When a loss peak (mostly the O-H stretch of weakly hydrogen-bonded OH bonded to Si; the lower in wavenumber of 2 such) in the infrared difference spectrum (after less before, reacting groups only, field normal to the surface, 20 cm-1 line width) of the step O-HfI3* + H2O → O-HfI2(OH)* + HI (earlier: HfI4 binds at O-H and loses I as HI) on (101) surface of α-cristobalite SiO2 with 4.9 Q³ silanols/nm² (1.6 nm² cell) is calculated with r2SCAN+rVV10 (remark: not checked against measurements; the product may have lower forms), the infrared intensity lost (per cell, as that of one line of the same height) is 120 km/mol.
When a loss peak (mostly the bend of OH bonded to In and Zr) in the infrared difference spectrum (after less before, reacting groups only, field normal to the surface, 20 cm-1 line width) of the step O-ZrCl3* + H2O → O-ZrCl2(OH)* + HCl (earlier: ZrCl4 binds at O-H and loses Cl as HCl) on amorphous InGaZnO4 surface with 6.9 OH groups per nm² (1.2 nm² cell) is calculated with r2SCAN+rVV10 (remark: not checked against measurements; one small patch, and a learned potential made the glass; other bonds also changed, which the equation doesn't show; the product may have lower forms), the infrared intensity lost (per cell, as that of one line of the same height) is 16 km/mol.
When a loss peak (mostly the Ge-H stretch of GeH bonded to three Si) in the infrared difference spectrum (after less before, reacting groups only, field normal to the surface, 20 cm-1 line width) of the step Cl* + H* → HCl(g) (at two neighbouring top atoms (Ge-Cl and Ge-H)) on otherwise H-terminated Si(111) (1.2 nm² cell) is calculated with r2SCAN+rVV10 (remark: not checked against measurements; the product may have lower forms), the infrared intensity lost (per cell, as that of one line of the same height) is 16 km/mol.
When a loss peak (mostly the scissor of NH2 bonded to Si) in the infrared difference spectrum (after less before, reacting groups only, field normal to the surface, 20 cm-1 line width) of the step N-H* + RuCp2 → N-Ru(C5H5)* + CpH on β-Si3N4(0001) surface terminated with 6.0 NH2 and 6.0 NH per nm² (1.5 nm² cell) is calculated with r2SCAN+rVV10 (remark: not checked against measurements; the product may have lower forms), the infrared intensity lost (per cell, as that of one line of the same height) is 94 km/mol.
When a loss peak (mostly the Si-H stretch of SiH2 bonded to two Ge; the higher in wavenumber of 2 such) in the infrared difference spectrum (after less before, reacting groups only, field normal to the surface, 20 cm-1 line width) of the step Cl* + H* → HCl(g) (with both atoms from the first of two neighbouring top atoms that aren't dimerised (SiH-Cl and SiH-H); each site atom also has an outer H) on otherwise H-covered Ge(001)-2×1, with its top layer of Si (2.6 nm² cell) is calculated with r2SCAN+rVV10 (remark: not checked against measurements; the product may have lower forms), the infrared intensity lost (per cell, as that of one line of the same height) is 6.1 km/mol.